gaseous SnH3(OtBu) was studied in PBE0-D3(BJ), where its shortest Sn-H bond in the coordination sphere of the central atom equals 1.702 angstrom, its upper end of the range of central Sn to ligand H distances equals 1.712 angstrom, its distance from the central Sn to the ligand O atom equals 1.969 angstrom, its central Sn atomic charge from intrinsic atomic orbitals equals 0.93 e and its Bader partial charge on the Sn centre equals 1.68 e.

Within ωB97X-D3(BJ), gaseous SnH3(iPr)⁺ (doublet, in loosely held pieces, cation of: trihydrido(isopropyl)tin) is found to have a d_min(Sn–H) of 1.739 angstrom and a d_min(Sn–C) of 2.254 angstrom.

Within ωB97X-D3(BJ), gaseous SnH3(iPr)⁻ (doublet, anion of: trihydrido(isopropyl)tin) (remark: the ion is at best metastable) is found to have a min. Sn-H distance (centre to ligand) of 1.763 angstrom, a longest Sn–H distance from the central atom to a ligand of 1.899 angstrom, a Sn(center)–C(ligand) distance of 2.209 angstrom, a smallest C–Sn–H valence angle of 90 °, a maximum C–Sn–H valence angle of 101 ° and a smallest H–Sn–H bond angle of 98 °.